DFT results

With TASK, we obtain for Ga4TeSe3 in P3m1, trigonal a computed excess of the least direct gap over the band gap in TASK of 0.00 eV.
With TASK, we obtain for Ga3AlTeSe3 in P1, triclinic a computed excess of the least direct gap over the band gap in TASK of 0.00 eV.
With TASK, we obtain for AgAuIn2S4 in I-4 a computed excess of the least direct gap over the band gap in TASK of 0.00 eV.
With TASK, we obtain for indium aluminum fluoride (In2AlF9) in P321, trigonal a computed excess of the least direct gap over the band gap in TASK of 0.13 eV.
Calculations on hafnium titanium sulfide (Hf2TiS6) in C2/m, monoclinic with TASK yield a computed excess of the least direct gap over the band gap in TASK of 0.09 eV.
With TASK, we obtain for YThO2N in P3m1 a computed excess of the least direct gap over the band gap in TASK of 0.21 eV.
With TASK, we obtain for PtSi2S6 in P-31m, trigonal a computed excess of the least direct gap over the band gap in TASK of 0.16 eV.
Calculations on rubidium lithium niobium selenide (RbLiNb2Se4) in P-3m1, trigonal with TASK yield a computed excess of the least direct gap over the band gap in TASK of 0.33 eV.
Calculations on magnesium gallium aluminum oxide (Mg2GaAlO5) in Ima2, orthorhombic with TASK yield a computed excess of the least direct gap over the band gap in TASK of 0.00 eV.
With TASK, we obtain for BeAlAsTe in R3m, rhombohedral a computed excess of the least direct gap over the band gap in TASK of 0.79 eV.
With TASK, we obtain for Ca2YAsSe2 in Immm a computed excess of the least direct gap over the band gap in TASK of 0.30 eV.
Calculations on BeSiSb2 in Pmma, orthorhombic with TASK yield a computed excess of the least direct gap over the band gap in TASK of 0.00 eV.
With TASK, we obtain for Be2Ga2O5 in Ima2 a computed excess of the least direct gap over the band gap in TASK of 0.03 eV.
With TASK, we obtain for aluminum hafnium oxide (Al2HfO5) in Cmcm, orthorhombic a computed excess of the least direct gap over the band gap in TASK of 0.13 eV.
With TASK, we obtain for GeSiSe4 in I-4, tetragonal a computed excess of the least direct gap over the band gap in TASK of 0.40 eV.
With TASK, we obtain for magnesium hafnium oxide (MgHfO2) in R3m, rhombohedral a computed excess of the least direct gap over the band gap in TASK of 1.29 eV.
With TASK, we obtain for mercury cadmium iodide (HgCdI4) in P2/m, monoclinic a computed excess of the least direct gap over the band gap in TASK of 0.24 eV.
With TASK, we obtain for Ca6La6ScGa12Hf6SbO48 in R-3, rhombohedral a computed excess of the least direct gap over the band gap in TASK of 0.07 eV.
With TASK, we obtain for indium selenide (In2Se5) in C2, monoclinic a computed excess of the least direct gap over the band gap in TASK of 0.07 eV.
With TASK, we obtain for La3Ti2Ge4N11 in P4 a computed excess of the least direct gap over the band gap in TASK of 0.13 eV.
Calculations on MgSi8C8 in R-3m, rhombohedral with TASK yield a computed excess of the least direct gap over the band gap in TASK of 2.01 eV.
With TASK, we obtain for HfSeS in P2_1/m, monoclinic a computed excess of the least direct gap over the band gap in TASK of 0.19 eV.
Calculations on magnesium molybdenum oxide (Mg3MoO6) in R-3, rhombohedral with TASK yield a computed excess of the least direct gap over the band gap in TASK of 0.11 eV.
With TASK, we obtain for yttrium sulfide (Y2S3) in Fddd, orthorhombic a computed excess of the least direct gap over the band gap in TASK of 0.09 eV.